crystal; space group; case; functional; remark; result
MgCd2HgTe4; P-42m, tetragonal; 2 GPa; HISS; -; mean atomic volume 33.0 Å³/atom
Mg2SnPbPAs3; P1, triclinic; -; r2SCAN+rVV10; -; enthalpy of formation -0.31 eV/atom
Sb2S2Te; C2/m; -; rev-vdW-DF2; -; CBM effective mass 0.17 m0
Li2TlPBr6; R-3; -; DFT (PBEsol); -; enthalpy of formation -1.02 eV/atom
HfMoS3Te; P3m1, trigonal; in the TiMoS3Te lattice; hybrid DFT (HSE06); -; theoretical band-gap energy 0.00 eV
HfTiMoCu; P4mm, tetragonal; -; WC; -; "DOS within ~0.2 eV of EF 0.914 states/eV per atom; mean Fermi velocity ⟨vF⟩ 3.476 10⁵ m/s"
Hf2TiSe3S3; P1, triclinic; -; r2SCAN+rVV10; doubtful: it includes the strain energy of another functional's geometry; excess enthalpy over a mechanical mixture of R-3 Hf2TiSe6 and R-3 Hf2TiS6 1.598 meV/atom
CuPtSb; F-43m, cubic; -; DFT (PBEsol); doubtful: differences from other cells or methods may come from unequal k-meshes, smearings or other settings; "dimensionless electron–phonon coupling λel-ph 1.756; electron mean free path (EMFP) at room temperature 2.384 nm"
B3N2Sb; P3m1; -; DFT (PBEsol); -; mean atomic volume 9.9 Å³/atom
NiAl4; R-3m, rhombohedral; -; HISS; without LO-TO splitting; highest Γ-point phonon frequency 376 cm⁻¹
Mg2GeO4; Fd-3m; -1.5% uniaxial strain along [001]; rigid-ion Morse (force field); -; "strain energy per atom 1.278 meV/atom; applied uniaxial stress (σ > 0 for tension) -2.620 GPa"
Pb4CdS4Se; R3m, rhombohedral; -; DFT-LDA; -; enthalpy of formation -0.58 eV/atom
Mo4Se5STe2; P1; -; r2SCAN+D3(BJ); -; theoretical band-gap energy 0.85 eV
Ga2Al5P7; Imm2; -; DFT (r2SCAN); doubtful; CBM effective mass 0.33 m0
Nb3Fe3Ni3In2Ga; Imm2; -; DFT (PBEsol); -; theoretical band-gap energy 0.00 eV
CaCu2SiSe2Te2; C2, monoclinic; -; PET-MAD-S 1.6 (machine-learned potential); -; incompressibility 31 GPa
TeAsCl; P63mc; -; LDA+SOC; -; CBM effective mass 0.20 m0
ScInN2; P4/nmm, tetragonal; -; PBEsol on HSE06 bands+SOC; -; "μn (300 K, normal to strain plane) 0.001 cm2/V·s; hole drift mobility μp (∥ c, T = 300 K) 2.916 cm2/V·s; p-type carrier mobility at room temperature, perpendicular to the plane of applied strain 2.916 cm2/V·s"
H4SnP2F2; C2/m, monoclinic; -; HSE06+D3(BJ); -; theoretical band-gap energy 2.15 eV
TiRuGa; Imma, orthorhombic; -; DFT (r2SCAN); -; "calculated density 8.024 g/cm3; ⟨dNN⟩ 2.586 Å; unit-cell edge length a 5.018 Å; b-axis length 5.323 Å; unit cell dimension c 6.777 Å; average nearest-neighbor distance at the 16-coordinate Ti site 2.994 Å"
Hf3TaC; Pm-3m, cubic; -; MACE-MPA-0 (machine-learned potential); -; incompressibility 152 GPa
La2Ti4Pd3Rh; Amm2, orthorhombic; -; PET-MAD-S 1.6 (machine-learned potential); doubtful: it relaxed to a cell whose proportions differ from the given one's by over 8%; incompressibility 93 GPa
Nb2Ti2CN3; P2/m, monoclinic; -; AM05; -; DOS within ~0.2 eV of EF 0.467 states/eV per atom
Zr2Cu2Ag2InAl; P-4m2; -; DFT (PBEsol); -; "single-crystal elastic constant C33 150.7 GPa; single-crystal elastic constant C44 63.62 GPa; Poisson's ratio (Hill) 0.367; longitudinal sound velocity vl (polycrystalline) 4.681 km/s; polycrystalline shear wave velocity 2.143 km/s; Debye temperature from elastic constants 280.5 K"